Relaxed structures from a DFT study of these cases:
- the reaction Zr(CF3COO)2* + F* + CF3COOH(g) → Zr(CF3COO)3* + HF(g) at a top Zr atom (originally bonded to 6 F; already out on the surface, 6.4 Å from its lattice site) on fluorinated monoclinic ZrO2(-111), with 18.0 F per nm²
- the reaction Zr(CF3COO)3* + F* → Zr vacancy + ZrF(CF3COO)3(g) at a top Zr atom (originally bonded to 6 F; already out on the surface, 6.4 Å from its lattice site) on fluorinated monoclinic ZrO2(-111), with 18.0 F per nm²
- the reaction Zr* + 4 F* → Zr vacancy + ZrF4(g) at a top Zr atom (originally bonded to 6 F; already out on the surface, 6.4 Å from its lattice site) on fluorinated monoclinic ZrO2(-111), with 18.0 F per nm²
- the reaction Zr* + 4 F* + 3 CF3COOH(g) → Zr vacancy + ZrF(CF3COO)3(g) + 3 HF(g) at a top Zr atom (originally bonded to 6 F; already out on the surface, 6.4 Å from its lattice site) on fluorinated monoclinic ZrO2(-111), with 18.0 F per nm²
- a top Zr atom (originally bonded to 6 F; already out on the surface, 6.4 Å from its lattice site) carrying 2 CF3COO (the surface has 2 F fewer) on fluorinated monoclinic ZrO2(-111), with 18.0 F per nm²
- a top Zr atom (originally bonded to 6 F; already out on the surface, 6.4 Å from its lattice site) carrying 3 CF3COO (the surface has 3 F fewer) on fluorinated monoclinic ZrO2(-111), with 18.0 F per nm²

They can include metastable forms and reference structures, such as a clean host or a free molecule. Learned potentials proposed many of the starting structures, and made any amorphous part.

A slab (C6F54O54Zr36), relaxed in r2SCAN+rVV10 with the first 48 atoms held:
150
Lattice="11.9703 0 0 -4.9808 11.1149 0 0 0 30" pbc="T T F"
F 9.416 1.998 6.005
F 3.769 5.708 6.004
F -1.879 9.416 6
F 6.556 1.361 6.582
F 0.907 5.067 6.582
F 7.224 8.771 6.582
F 2.499 2.951 6.812
F 8.819 6.657 6.812
F 3.168 10.36 6.813
F -0.054 2.424 6.918
F 6.268 6.127 6.92
F 0.618 9.832 6.919
F 1.662 0.015 7.116
F 7.983 3.722 7.116
F 2.332 7.427 7.116
F 10.669 0.321 7.457
F 5.018 4.027 7.457
F -0.633 7.733 7.457
Zr 9.733 2.516 7.792
Zr 4.082 6.221 7.793
Zr -1.568 9.925 7.79
O 4.276 0.652 7.855
O -1.375 4.358 7.854
O 4.945 8.062 7.856
Zr 6.382 0.217 8.083
Zr 0.73 3.923 8.081
Zr 7.05 7.628 8.082
Zr 3.832 2.529 8.253
Zr -1.818 6.235 8.253
Zr 4.502 9.94 8.254
F 8.421 0.907 8.529
F 2.77 4.612 8.528
F -2.88 8.319 8.529
Zr 0.496 0.382 8.725
Zr 6.815 4.087 8.724
Zr 1.165 7.793 8.724
F 1.828 2.098 8.913
F 8.149 5.802 8.914
F 2.499 9.507 8.915
O 5.924 2.207 8.965
O 0.273 5.912 8.964
O 6.593 9.617 8.966
O -0.662 2.122 9.224
O 5.658 5.827 9.225
O 0.008 9.533 9.225
O 8.57 3.279 9.473
O 2.92 6.984 9.473
O -2.73 10.69 9.473
O 3.83 2.97 10.202
O -1.805 6.615 10.21
O 4.525 10.383 10.196
O 6.628 0.227 10.503
O 0.99 3.925 10.537
O 7.344 7.665 10.525
O 0.243 0.284 10.821
O 6.533 4.009 10.844
O 0.907 7.716 10.849
Zr 5.512 2.032 11.144
Zr -0.086 5.708 11.142
Zr 6.227 9.444 11.156
O 4.231 0.456 11.348
Zr -0.32 2.302 11.346
Zr 6.046 6.089 11.334
O 4.917 7.89 11.267
Zr 0.394 9.78 11.368
O 9.663 1.74 11.5
Zr 8.586 3.558 11.536
O -1.357 4.116 11.508
Zr 2.97 7.257 11.515
Zr -2.695 10.942 11.548
O 4.079 5.448 11.572
O -1.572 9.155 11.573
Zr 8.416 0.165 11.716
Zr 2.792 3.871 11.78
Zr -2.858 7.572 11.759
O 8.115 5.63 12.028
O 1.76 1.951 12.086
O 2.489 9.34 12.059
O 7.254 1.943 12.325
O 1.68 5.679 12.371
O -3.976 9.388 12.395
O 4.436 2.902 12.717
O -1.102 6.657 12.665
O 5.203 10.393 12.693
O -0.411 1.61 13.412
O 6.088 6.466 13.37
O 0.533 10.134 13.439
O 8.635 3.675 13.596
O 3.298 7.466 13.6
O 2.555 0.003 13.715
O 8.162 0.16 13.922
O -3.183 7.368 13.883
O 2.334 3.689 13.994
F 6.297 3.874 14.15
Zr 7.762 5.487 14.148
Zr 1.449 1.741 14.154
Zr 2.285 9.262 14.173
F 0.844 7.569 14.355
Zr 10.313 0.159 14.547
Zr 7.687 2.124 14.536
F 0.065 5.202 14.509
F 5.63 1.426 14.592
Zr 2.093 5.788 14.649
F 6.45 8.809 14.606
Zr -1.192 6.906 14.668
Zr 4.363 3.392 14.766
Zr -3.432 9.297 14.76
O 4.092 5.366 14.944
O -1.368 8.884 14.886
F -4.577 11.087 15.037
Zr 4.966 7.263 15.089
F 4.179 9.387 15.109
F 9.509 5.445 15.224
Zr -0.625 10.798 15.216
O 9.585 1.823 15.325
F 3.296 1.701 15.367
F 6.667 6.109 15.752
F 1.238 9.809 15.813
F 2.787 7.45 15.869
O 0.737 2.418 16.029
F 7.945 3.801 16.013
F -2.51 10.58 16.186
F -3.613 8.224 16.338
F 1.754 5.081 16.404
F 7.458 1.543 16.526
F 5.206 3.275 16.47
O 5.631 10.686 16.651
O -0.826 6.545 16.79
F 5.151 7.699 16.92
F 4.765 0.272 16.961
C 0.454 2.495 17.245
Zr 9.161 2.701 17.342
O -1.833 4.653 17.481
O -0.688 2.421 17.73
F 2.775 2.812 17.735
C -1.253 5.742 17.661
C 5.209 10.927 17.801
O 9.404 0.727 18.137
C 1.582 2.665 18.295
F 6.775 9.314 18.574
F 8.157 3.09 18.873
C 5.73 10.032 18.957
F 1.6 1.574 19.067
F 1.317 3.728 19.053
C -1.038 6.207 19.125
F 0.226 6.582 19.306
F -1.838 7.252 19.365
F 4.755 9.225 19.372
F -1.33 5.235 19.984
F 6.1 10.817 19.975

A slab (C6F54O54Zr36), relaxed in r2SCAN+rVV10 with the first 48 atoms held:
150
Lattice="11.9703 0 0 -4.9808 11.1149 0 0 0 30" pbc="T T F"
F 9.416 1.998 6.005
F 3.769 5.708 6.004
F -1.879 9.416 6
F 6.556 1.361 6.582
F 0.907 5.067 6.582
F 7.224 8.771 6.582
F 2.499 2.951 6.812
F 8.819 6.657 6.812
F 3.168 10.36 6.813
F -0.054 2.424 6.918
F 6.268 6.127 6.92
F 0.618 9.832 6.919
F 1.662 0.015 7.116
F 7.983 3.722 7.116
F 2.332 7.427 7.116
F 10.669 0.321 7.457
F 5.018 4.027 7.457
F -0.633 7.733 7.457
Zr 9.733 2.516 7.792
Zr 4.082 6.221 7.793
Zr -1.568 9.925 7.79
O 4.276 0.652 7.855
O -1.375 4.358 7.854
O 4.945 8.062 7.856
Zr 6.382 0.217 8.083
Zr 0.73 3.923 8.081
Zr 7.05 7.628 8.082
Zr 3.832 2.529 8.253
Zr -1.818 6.235 8.253
Zr 4.502 9.94 8.254
F 8.421 0.907 8.529
F 2.77 4.612 8.528
F -2.88 8.319 8.529
Zr 0.496 0.382 8.725
Zr 6.815 4.087 8.724
Zr 1.165 7.793 8.724
F 1.828 2.098 8.913
F 8.149 5.802 8.914
F 2.499 9.507 8.915
O 5.924 2.207 8.965
O 0.273 5.912 8.964
O 6.593 9.617 8.966
O -0.662 2.122 9.224
O 5.658 5.827 9.225
O 0.008 9.533 9.225
O 8.57 3.279 9.473
O 2.92 6.984 9.473
O -2.73 10.69 9.473
O 3.832 2.974 10.208
O -1.807 6.62 10.206
O 4.527 10.384 10.189
O 6.614 0.251 10.509
O 0.985 3.919 10.521
O 7.358 7.66 10.517
O 0.24 0.269 10.812
O 6.54 4.011 10.845
O 0.891 7.711 10.839
Zr -0.064 5.699 11.123
Zr 6.232 9.421 11.127
Zr 5.492 2.05 11.163
O 4.932 7.874 11.234
O 4.206 0.471 11.336
Zr -0.335 2.289 11.323
Zr 6.046 6.08 11.339
Zr 0.377 9.785 11.363
O 9.646 1.738 11.493
Zr 8.588 3.567 11.541
O -1.354 4.109 11.505
Zr 2.966 7.26 11.528
O 4.103 5.454 11.582
O -1.587 9.162 11.6
Zr -2.709 10.958 11.565
Zr 8.39 0.165 11.693
Zr 2.788 3.889 11.795
Zr -2.869 7.563 11.758
O 8.125 5.629 12.045
O 2.452 9.351 12.024
O 1.73 1.961 12.099
O 1.711 5.684 12.325
O 7.254 1.974 12.357
O -3.989 9.375 12.421
O -1.143 6.643 12.629
O 4.445 2.934 12.743
O 5.149 10.313 12.657
O -0.422 1.421 13.325
O 6.162 6.484 13.395
O 0.533 10.237 13.411
O 8.682 3.706 13.627
O 3.397 7.573 13.568
O 2.522 0.037 13.741
O 8.17 0.141 13.879
O 2.293 3.689 13.931
O -3.164 7.336 13.949
F 0.891 7.611 13.899
Zr 2.277 9.271 14.147
Zr 1.359 1.808 14.167
F 0.049 5.072 14.242
Zr 7.82 5.503 14.198
F 6.327 3.872 14.266
Zr 7.692 2.108 14.521
Zr 5.362 11.11 14.479
F 5.573 1.484 14.607
Zr -1.079 6.918 14.583
F 6.377 8.972 14.568
Zr -3.419 9.326 14.734
Zr 4.305 3.429 14.804
O 4.064 5.405 14.824
Zr 1.968 5.753 14.784
O -1.37 8.872 14.836
Zr 4.954 7.248 15.032
F 0.413 0.05 15.191
O 9.641 1.757 15.194
F 4.106 9.407 15.206
Zr -0.635 10.816 15.174
F 3.142 1.787 15.454
F -2.284 5.464 15.47
F 0.089 2.742 15.588
F 6.698 6.064 15.773
F 2.723 7.413 15.826
F 1.087 9.63 15.752
F 8.157 3.591 16.042
F 0.342 6.635 16.031
F -2.451 10.534 16.189
F 2.137 4.597 16.314
F 8.131 8.397 16.346
O 7.366 1.007 16.408
F 5.157 3.297 16.511
Zr 10.165 3.024 16.719
O 5.524 10.728 16.756
F 4.784 0.314 16.91
F 5.1 7.613 16.879
C 7.863 1.121 17.547
O -0.411 4.496 17.55
C 11.058 0.251 17.665
O 11.227 1.507 17.705
F -1.617 7.365 17.828
O 8.767 1.915 17.901
O 9.47 4.547 18.196
C -1.359 5.073 18.159
F 1.97 10.132 18.194
C 7.358 0.182 18.677
C -1.154 6.483 18.745
F -3.971 10.533 18.704
F 6.188 9.359 18.925
C 6.67 10.587 18.864
F 0.122 6.737 18.976
F 6.361 0.77 19.333
F 3.38 11.068 19.535
F -1.853 6.639 19.86
F 11.384 0.11 20.005

A slab (C6F54O54Zr36), relaxed in r2SCAN+rVV10 with the first 48 atoms held:
150
Lattice="11.9703 0 0 -4.9808 11.1149 0 0 0 30" pbc="T T F"
F 9.416 1.998 6.005
F 3.769 5.708 6.004
F -1.879 9.416 6
F 6.556 1.361 6.582
F 0.907 5.067 6.582
F 7.224 8.771 6.582
F 2.499 2.951 6.812
F 8.819 6.657 6.812
F 3.168 10.36 6.813
F -0.054 2.424 6.918
F 6.268 6.127 6.92
F 0.618 9.832 6.919
F 1.662 0.015 7.116
F 7.983 3.722 7.116
F 2.332 7.427 7.116
F 10.669 0.321 7.457
F 5.018 4.027 7.457
F -0.633 7.733 7.457
Zr 9.733 2.516 7.792
Zr 4.082 6.221 7.793
Zr -1.568 9.925 7.79
O 4.276 0.652 7.855
O -1.375 4.358 7.854
O 4.945 8.062 7.856
Zr 6.382 0.217 8.083
Zr 0.73 3.923 8.081
Zr 7.05 7.628 8.082
Zr 3.832 2.529 8.253
Zr -1.818 6.235 8.253
Zr 4.502 9.94 8.254
F 8.421 0.907 8.529
F 2.77 4.612 8.528
F -2.88 8.319 8.529
Zr 0.496 0.382 8.725
Zr 6.815 4.087 8.724
Zr 1.165 7.793 8.724
F 1.828 2.098 8.913
F 8.149 5.802 8.914
F 2.499 9.507 8.915
O 5.924 2.207 8.965
O 0.273 5.912 8.964
O 6.593 9.617 8.966
O -0.662 2.122 9.224
O 5.658 5.827 9.225
O 0.008 9.533 9.225
O 8.57 3.279 9.473
O 2.92 6.984 9.473
O -2.73 10.69 9.473
O 3.823 2.975 10.208
O -1.8 6.614 10.226
O 4.53 10.379 10.175
O 6.591 0.241 10.473
O 7.375 7.657 10.525
O 0.988 3.938 10.564
O 0.234 0.264 10.811
O 6.54 4.015 10.846
O 0.897 7.709 10.845
Zr 6.256 9.408 11.101
Zr 5.472 2.051 11.171
Zr -0.076 5.722 11.173
O 4.942 7.884 11.227
Zr -0.33 2.304 11.318
Zr 6.06 6.082 11.336
O 4.203 0.463 11.353
Zr 0.373 9.779 11.362
O 9.644 1.732 11.478
Zr 8.584 3.55 11.527
O -1.36 4.109 11.524
Zr 2.983 7.277 11.526
Zr 8.359 0.174 11.645
O 4.112 5.468 11.565
O -1.588 9.159 11.594
Zr -2.711 10.948 11.559
Zr 2.808 3.896 11.805
Zr -2.837 7.548 11.813
O 8.149 5.614 12.047
O 2.446 9.364 12.01
O 1.733 1.936 12.084
O 7.218 1.934 12.327
O 1.757 5.722 12.37
O -3.988 9.367 12.433
O 5.134 10.344 12.605
O -1.119 6.669 12.69
O 4.443 2.935 12.763
O -0.43 1.458 13.328
O 6.182 6.493 13.375
O 0.532 10.218 13.423
O 8.581 3.616 13.582
O 3.447 7.672 13.587
O 2.508 0.031 13.746
O 8.15 0.142 13.835
O 2.273 3.654 13.894
O -3.171 7.316 14.008
F 0.934 7.604 14.025
Zr 1.374 1.78 14.148
F 0.128 5.057 14.209
Zr 7.82 5.461 14.167
Zr 2.299 9.325 14.152
F 6.301 3.847 14.351
Zr 5.367 11.098 14.373
Zr 7.65 2.086 14.529
F 6.292 8.982 14.475
F 5.538 1.469 14.641
O 4.118 5.402 14.68
Zr 2.034 5.73 14.732
Zr -1.03 6.877 14.729
Zr -3.434 9.288 14.74
O -1.371 8.858 14.832
Zr 4.263 3.431 14.878
F -2.195 5.195 15.01
Zr 4.986 7.245 15.033
O 9.596 1.699 15.168
Zr -0.658 10.787 15.176
F -4.633 11.111 15.169
F 4.11 9.565 15.346
F 3.103 1.761 15.479
F 0.103 2.713 15.684
F 6.722 6.044 15.765
F 1.13 9.657 15.779
F 2.872 7.298 15.871
F 8.221 3.596 16.058
F 0.52 6.425 16.085
F 2.421 4.419 16.204
F -2.488 10.504 16.187
F 7.896 8.502 16.34
O 7.334 1.104 16.499
F 5.127 3.311 16.578
Zr 10.203 2.893 16.703
O -1.892 6.926 16.828
F 4.735 0.276 16.919
F 5.217 7.706 16.855
O 10.924 0.738 17.202
O -1.704 4.803 17.526
C 7.792 1.272 17.647
C -2.082 6.012 17.635
O 8.766 2.001 17.976
C -0.386 1.227 18.154
O -0.471 2.459 18.415
F 1.825 10.383 18.436
F 1.823 0.743 18.744
F -4.541 10.188 18.66
C 7.123 0.501 18.817
F 7.881 5.709 18.788
C 9.068 6.318 18.912
C 0.569 0.351 18.986
F -3.091 7.616 19.072
F 6.029 1.149 19.208
F 7.964 0.421 19.85
F -2.283 5.827 19.988
F 0.312 0.504 20.285

A slab (C6F54O54Zr36), relaxed in r2SCAN+rVV10 with the first 48 atoms held:
150
Lattice="11.9703 0 0 -4.9808 11.1149 0 0 0 30" pbc="T T F"
F 9.416 1.998 6.005
F 3.769 5.708 6.004
F -1.879 9.416 6
F 6.556 1.361 6.582
F 0.907 5.067 6.582
F 7.224 8.771 6.582
F 2.499 2.951 6.812
F 8.819 6.657 6.812
F 3.168 10.36 6.813
F -0.054 2.424 6.918
F 6.268 6.127 6.92
F 0.618 9.832 6.919
F 1.662 0.015 7.116
F 7.983 3.722 7.116
F 2.332 7.427 7.116
F 10.669 0.321 7.457
F 5.018 4.027 7.457
F -0.633 7.733 7.457
Zr 9.733 2.516 7.792
Zr 4.082 6.221 7.793
Zr -1.568 9.925 7.79
O 4.276 0.652 7.855
O -1.375 4.358 7.854
O 4.945 8.062 7.856
Zr 6.382 0.217 8.083
Zr 0.73 3.923 8.081
Zr 7.05 7.628 8.082
Zr 3.832 2.529 8.253
Zr -1.818 6.235 8.253
Zr 4.502 9.94 8.254
F 8.421 0.907 8.529
F 2.77 4.612 8.528
F -2.88 8.319 8.529
Zr 0.496 0.382 8.725
Zr 6.815 4.087 8.724
Zr 1.165 7.793 8.724
F 1.828 2.098 8.913
F 8.149 5.802 8.914
F 2.499 9.507 8.915
O 5.924 2.207 8.965
O 0.273 5.912 8.964
O 6.593 9.617 8.966
O -0.662 2.122 9.224
O 5.658 5.827 9.225
O 0.008 9.533 9.225
O 8.57 3.279 9.473
O 2.92 6.984 9.473
O -2.73 10.69 9.473
O 3.842 2.953 10.204
O -1.808 6.644 10.21
O 4.529 10.405 10.195
O 6.672 0.233 10.537
O 1.006 3.947 10.537
O 7.335 7.632 10.554
O 0.225 0.305 10.827
O 6.553 4.009 10.82
O 0.898 7.699 10.849
Zr 5.551 2.021 11.136
Zr -0.108 5.737 11.156
Zr 6.221 9.439 11.153
O 4.253 0.462 11.285
Zr -0.263 2.356 11.293
O -1.398 4.15 11.346
Zr 6.033 6.072 11.35
O 4.908 7.871 11.263
Zr 0.397 9.781 11.36
Zr 8.613 3.545 11.488
Zr 2.967 7.257 11.524
Zr -2.685 10.966 11.542
O 9.759 1.749 11.626
O 4.061 5.445 11.577
O -1.569 9.141 11.574
Zr 8.455 0.151 11.776
Zr 2.801 3.845 11.798
Zr -2.857 7.579 11.782
O 1.753 1.904 12.083
O 8.094 5.567 12.101
O 2.478 9.309 12.056
O 7.349 1.998 12.322
O 1.657 5.668 12.401
O -3.971 9.4 12.353
O 4.546 2.96 12.683
O -1.167 6.592 12.717
O 5.144 10.286 12.681
F -0.167 2.742 13.385
O 6.043 6.445 13.404
O 0.485 10.124 13.399
O 2.713 0.072 13.631
F 8.841 3.725 13.69
O 3.257 7.42 13.66
O 2.451 3.714 13.929
O -3.246 7.449 13.898
O 8.087 0.018 13.962
O 0.174 0.163 14.238
Zr 1.483 1.697 14.245
Zr 7.69 5.552 14.195
F 0.756 7.585 14.182
Zr 2.159 9.228 14.172
Zr 7.548 2.018 14.62
O 6.562 3.871 14.583
Zr 2.09 5.717 14.566
F 6.261 8.847 14.613
Zr -3.559 9.506 14.643
O 5.635 1.433 14.7
Zr 4.581 3.358 14.71
Zr -1.29 7.039 14.721
Zr 5.231 10.885 14.7
F 9.758 1.723 14.755
F 0.06 5.334 14.794
O -1.498 9.015 14.9
O 4.116 5.339 15.012
Zr 4.888 7.197 15.197
Zr -0.649 10.929 15.166
F 3.272 1.843 15.374
F 3.973 9.238 15.357
F 9.39 5.576 15.457
F 6.728 6.32 15.82
F 1.144 9.84 15.81
F 2.494 7.229 15.929
F -2.859 10.979 15.95
F 0.716 2.449 15.977
F -3.817 8.578 16.294
F 1.946 4.694 16.439
F 7.823 1.789 16.477
F 5.76 10.803 16.541
O -0.546 7.192 16.73
O 4.841 3.26 16.858
F 4.488 0.194 17.03
F 4.882 7.438 17.063
C -0.079 6.44 17.617
O -0.25 5.207 17.679
C 4.219 2.856 17.866
Zr 0.985 3.461 17.911
O 2.979 2.761 17.981
O -1.043 2.654 18.143
F 0.983 8.394 18.471
O 0.668 1.363 18.56
C -0.571 1.568 18.594
C 0.787 7.11 18.717
F 9.253 0.571 18.761
F 6.273 2.103 18.797
F 1.976 6.488 18.759
C 5.055 2.511 19.121
C 10.464 0.574 19.308
F 5.981 10.462 19.304
F 1.192 3.967 19.711
F 5.156 3.639 19.848
F 4.455 1.584 19.854
F 0.19 6.97 19.899
F 10.353 0.986 20.583

A slab (C6F54O54Zr36), relaxed in r2SCAN+rVV10 with the first 48 atoms held:
150
Lattice="11.9703 0 0 -4.9808 11.1149 0 0 0 30" pbc="T T F"
F 9.416 1.998 6.005
F 3.769 5.708 6.004
F -1.879 9.416 6
F 6.556 1.361 6.582
F 0.907 5.067 6.582
F 7.224 8.771 6.582
F 2.499 2.951 6.812
F 8.819 6.657 6.812
F 3.168 10.36 6.813
F -0.054 2.424 6.918
F 6.268 6.127 6.92
F 0.618 9.832 6.919
F 1.662 0.015 7.116
F 7.983 3.722 7.116
F 2.332 7.427 7.116
F 10.669 0.321 7.457
F 5.018 4.027 7.457
F -0.633 7.733 7.457
Zr 9.733 2.516 7.792
Zr 4.082 6.221 7.793
Zr -1.568 9.925 7.79
O 4.276 0.652 7.855
O -1.375 4.358 7.854
O 4.945 8.062 7.856
Zr 6.382 0.217 8.083
Zr 0.73 3.923 8.081
Zr 7.05 7.628 8.082
Zr 3.832 2.529 8.253
Zr -1.818 6.235 8.253
Zr 4.502 9.94 8.254
F 8.421 0.907 8.529
F 2.77 4.612 8.528
F -2.88 8.319 8.529
Zr 0.496 0.382 8.725
Zr 6.815 4.087 8.724
Zr 1.165 7.793 8.724
F 1.828 2.098 8.913
F 8.149 5.802 8.914
F 2.499 9.507 8.915
O 5.924 2.207 8.965
O 0.273 5.912 8.964
O 6.593 9.617 8.966
O -0.662 2.122 9.224
O 5.658 5.827 9.225
O 0.008 9.533 9.225
O 8.57 3.279 9.473
O 2.92 6.984 9.473
O -2.73 10.69 9.473
O 3.85 2.963 10.199
O -1.814 6.643 10.216
O 4.531 10.369 10.202
O 6.67 0.243 10.537
O 1.007 3.942 10.535
O 7.334 7.648 10.562
O 0.22 0.295 10.827
O 6.545 4.005 10.827
O 0.886 7.688 10.841
Zr 5.556 2.017 11.136
Zr -0.112 5.737 11.157
Zr 6.222 9.432 11.156
O 4.246 0.446 11.253
Zr -0.283 2.36 11.282
O -1.399 4.155 11.34
O 4.907 7.869 11.288
Zr 0.382 9.772 11.349
Zr 6.041 6.073 11.389
O 9.743 1.752 11.508
Zr 8.601 3.563 11.491
Zr 2.964 7.248 11.521
Zr -2.685 10.955 11.535
O 4.079 5.423 11.628
O -1.582 9.133 11.581
Zr 8.445 0.175 11.747
Zr 2.791 3.827 11.786
Zr -2.872 7.566 11.807
O 2.456 9.289 12.012
O 1.749 1.88 12.075
O 8.085 5.591 12.101
O 7.368 2.009 12.347
O 1.662 5.668 12.399
O -3.99 9.409 12.39
O 4.463 2.819 12.671
O -1.148 6.599 12.731
O 5.168 10.335 12.721
F -0.096 2.802 13.364
O 6.101 6.546 13.436
O 0.455 10.135 13.393
O 2.678 0.053 13.648
F 8.925 3.808 13.639
O 3.256 7.435 13.659
O 3.059 11.094 13.82
O 2.465 3.709 13.926
O -3.227 7.45 13.922
Zr 2.153 9.255 14.124
Zr 1.499 1.703 14.224
F 9.845 1.709 14.187
O 6.498 3.874 14.165
Zr 7.707 5.503 14.253
F 0.79 7.576 14.251
O 0.144 0.196 14.464
Zr 7.656 2.038 14.634
Zr 4.63 3.35 14.649
Zr 2.124 5.704 14.557
Zr -1.268 7.034 14.729
F 6.233 8.921 14.692
Zr -3.549 9.505 14.662
Zr 5.137 10.903 14.677
F 0.1 5.323 14.817
O 5.752 1.453 14.856
O -1.477 9.007 14.944
O 4.153 5.325 14.953
Zr 4.897 7.189 15.174
Zr -0.628 10.925 15.199
F 3.306 1.82 15.355
F 3.944 9.258 15.357
F 9.42 5.615 15.492
F 1.152 9.82 15.801
F 6.669 6.165 15.861
F 8.718 0.699 16.027
F 0.802 2.495 15.983
F 2.631 7.141 15.973
F -2.773 10.923 16.004
F 8.082 3.278 16.063
F 8.123 8.575 16.316
F 2.034 4.671 16.462
O 4.857 3.347 16.798
O -0.508 7.118 16.771
F 5.968 10.606 16.902
F 5.031 7.623 17.019
F 4.528 0.189 17.064
C -0.031 6.338 17.618
O -0.207 5.1 17.67
C 4.367 2.91 17.856
Zr 1.122 3.434 17.917
O -0.871 2.37 18.041
C -0.267 1.288 18.246
O 3.152 2.876 18.16
C 5.932 11.078 18.254
O 0.978 1.233 18.373
F 6.469 1.936 18.374
F 1.209 8.208 18.435
F 9.655 0.098 18.576
C 0.871 6.964 18.715
F 1.994 6.22 18.82
C 5.37 2.431 18.935
F 6.507 10.143 18.96
F 4.832 1.522 19.733
F 5.716 3.501 19.672
F 1.065 3.764 19.77
F 0.238 6.928 19.888

A slab (C6F54O54Zr36), relaxed in r2SCAN+rVV10 with the first 48 atoms held:
150
Lattice="11.9703 0 0 -4.9808 11.1149 0 0 0 30" pbc="T T F"
F 9.416 1.998 6.005
F 3.769 5.708 6.004
F -1.879 9.416 6
F 6.556 1.361 6.582
F 0.907 5.067 6.582
F 7.224 8.771 6.582
F 2.499 2.951 6.812
F 8.819 6.657 6.812
F 3.168 10.36 6.813
F -0.054 2.424 6.918
F 6.268 6.127 6.92
F 0.618 9.832 6.919
F 1.662 0.015 7.116
F 7.983 3.722 7.116
F 2.332 7.427 7.116
F 10.669 0.321 7.457
F 5.018 4.027 7.457
F -0.633 7.733 7.457
Zr 9.733 2.516 7.792
Zr 4.082 6.221 7.793
Zr -1.568 9.925 7.79
O 4.276 0.652 7.855
O -1.375 4.358 7.854
O 4.945 8.062 7.856
Zr 6.382 0.217 8.083
Zr 0.73 3.923 8.081
Zr 7.05 7.628 8.082
Zr 3.832 2.529 8.253
Zr -1.818 6.235 8.253
Zr 4.502 9.94 8.254
F 8.421 0.907 8.529
F 2.77 4.612 8.528
F -2.88 8.319 8.529
Zr 0.496 0.382 8.725
Zr 6.815 4.087 8.724
Zr 1.165 7.793 8.724
F 1.828 2.098 8.913
F 8.149 5.802 8.914
F 2.499 9.507 8.915
O 5.924 2.207 8.965
O 0.273 5.912 8.964
O 6.593 9.617 8.966
O -0.662 2.122 9.224
O 5.658 5.827 9.225
O 0.008 9.533 9.225
O 8.57 3.279 9.473
O 2.92 6.984 9.473
O -2.73 10.69 9.473
O 3.837 2.943 10.204
O -1.805 6.651 10.207
O 4.53 10.407 10.191
O 6.661 0.231 10.532
O 1.009 3.94 10.542
O 7.335 7.635 10.553
O 0.231 0.306 10.826
O 6.553 4.01 10.819
O 0.897 7.702 10.846
Zr 5.55 2.027 11.137
Zr -0.107 5.736 11.162
Zr 6.215 9.439 11.153
O 4.251 0.462 11.331
Zr -0.259 2.354 11.292
O -1.399 4.155 11.332
Zr 6.034 6.072 11.35
O 4.909 7.87 11.261
Zr 0.401 9.776 11.351
Zr 8.616 3.548 11.486
Zr 2.965 7.253 11.523
Zr -2.685 10.967 11.547
O 9.762 1.751 11.623
O 4.06 5.443 11.565
O -1.569 9.151 11.58
Zr 8.454 0.155 11.77
Zr 2.803 3.85 11.804
Zr -2.855 7.579 11.775
O 2.478 9.31 12.05
O 1.768 1.89 12.105
O 8.098 5.57 12.097
O 7.353 1.999 12.313
O -3.967 9.405 12.35
O 1.656 5.672 12.397
O 4.55 2.971 12.676
O -1.164 6.616 12.713
O 5.13 10.289 12.67
F -0.177 2.771 13.356
O 6.035 6.427 13.4
O 0.49 10.094 13.399
O 3.265 7.419 13.649
O 2.687 0.042 13.735
F 8.854 3.725 13.688
O 8.087 0.023 13.95
O 2.461 3.724 13.93
O -3.25 7.458 13.888
O 0.158 0.178 14.156
Zr 7.686 5.55 14.19
F 0.763 7.591 14.211
Zr 2.191 9.215 14.168
Zr 1.455 1.724 14.261
O 6.568 3.864 14.549
F 6.241 8.83 14.527
Zr 7.561 2.021 14.615
Zr 2.07 5.717 14.592
Zr -3.582 9.498 14.619
O 5.642 1.429 14.651
Zr 4.579 3.368 14.709
F 0.026 5.326 14.713
Zr -1.292 7.046 14.728
Zr 5.242 10.892 14.688
F 9.759 1.727 14.782
O 4.104 5.337 15.039
O -1.539 9.033 14.957
Zr -0.588 10.931 15.091
Zr 4.883 7.196 15.208
F 3.272 1.84 15.383
F 3.986 9.255 15.351
F 9.384 5.591 15.458
F 0.645 2.627 15.845
F 6.71 6.286 15.818
F 1.175 9.861 15.801
F 2.559 7.272 15.915
F 8.041 8.532 16.234
O -3.17 11.089 16.17
F 1.832 4.803 16.429
F 7.785 1.72 16.468
F 5.875 10.69 16.483
O -0.493 7.141 16.695
O 5.016 3.25 16.81
F 4.414 0.169 16.982
F 4.925 7.485 17.066
C 1.722 0.146 17.447
C -0.073 6.445 17.654
C 4.317 3.043 17.837
O -0.252 5.226 17.795
O 3.082 3.088 17.896
Zr 0.904 3.384 17.925
F -2.068 9.206 17.891
O 1.374 1.185 17.991
F -0.826 2.634 18.05
F 1.017 8.433 18.395
C -2.903 10.1 18.425
C 0.736 7.188 18.749
F -4.027 9.485 18.79
F 6.309 2.315 18.916
F 1.88 6.524 18.959
C 5.079 2.748 19.152
F -2.325 10.611 19.505
F 1.166 3.72 19.758
F 4.422 1.839 19.867
F 5.147 3.886 19.859
F 0.032 7.201 19.881
